First-principles data

## a-In-Ga-O (cation ratio In:Ga = 1:2), O atom (bonded to 2 In and 1 Ga; 3.94 Å from the defect) at interstitial H (charge -1; as H on metal; nearest metals In at 1.8 Å, Ga at 2.1 Å, Ga at 3.1 Å, Ga at 3.4 Å and Ga at 3.7 Å)
r2SCAN results
remark: such values missed their lab check; a learned potential made the glass; usually not the lowest form at this charge
¹⁷O quadrupolar coupling constant C_Q: 5.63 MHz
ηQ: 0.18

## clean copper (111) surface, pinacolborane adsorbed, 0.88 nm² cell
r²SCAN+rVV10 results
adsorption energy of the intact molecule, negative when bound: -0.73 eV

## wurtzite AlN with 4.17% Ca and 2.08% Ta on the cation sublattice, stress-free, one quasi-random Al45Ca2TaN48 cell
HSE06 results
static k value perpendicular to the c-axis at fixed strain: 8.11
static k value along c at fixed strain: 9.79

## (OH + H)/Ge(100)-(2×1) with one pair on every dimer and all pairs oriented alike along the row, band of the Hf-N stretch of N bonded to two C and Hf (mixed with the skeletal bend at CH2 bonded to C and N; the 3rd highest in wavenumber of 3 such; one mode per cell) at the reacting site after the step O-H* + Hf(NEtMe)4 → O-Hf(NEtMe)3* + HNEtMe, 1.3 nm² cell
rev-vdW-DF2 results
remark: not checked against measurements; the product may have lower forms
IR band intensity per simulation cell (electric field along the surface normal): 0.1 km/mol

## clean tungsten (110) surface, reaction Ru(tmm)(CO)3 → Ru(tmm)(CO)3* (between the inhibitors; Ru(tmm)(CO)3 = tricarbonyl(trimethylenemethane)ruthenium) at a full inhibitor layer of (dimethylamino)trimethylsilane (bound by SiMe3(NMe2) → SiC5H14N* + ½ H2; 2.0 per nm²), 1.48 nm² cell
r²SCAN+rVV10 results
remark: not checked against measurements; the top may be a constrained point on the way into the layer
transition-state energy relative to the separated reactants: 0.99 eV
activation barrier from the adsorbed state: 1.38 eV

## a-Ga-Zn-O (cation ratio Ga:Zn = 1:1), Zn atom (neighbours O at 1.86, 1.92 and 1.96 Å; H at 1.77 Å; nearest metal Zn at 3.06 Å; 1.77 Å from the defect) at interstitial H (charge 0; as H on metal; nearest metals Zn at 1.8 Å, Zn at 1.9 Å, Zn at 3.0 Å, Ga at 3.2 Å and Zn at 3.3 Å)
HSE06 on r²SCAN geometries results
remark: a learned potential made the glass; the structure isn't a minimum in HSE06; this form is never the stable one in HSE06
s-orbital spin population in the atom's PAW sphere: -0.008 electrons
p spin population ρp inside the atom's PAW sphere: 0.024 electrons
d spin density integrated over the atom's PAW sphere: 0.056 electrons

## non-crystalline In–Ga–Zn oxide with [In]:[Ga]:[Zn] = 2:1:3, Zn atom (bonded to 4 O at 1.84 to 2.10 Å), defect-free, quenched sample 2
LAK on r²SCAN geometries results
remark: such values missed their lab check; a learned potential made the glass
QCC C_Q for Zn-67: -32.1 MHz

## pseudomorphic Ru on Rh(100)
r²SCAN+rVV10 results
εxx = εyy relative to fcc (100) at equal atomic volume (positive = tension): 0.5 %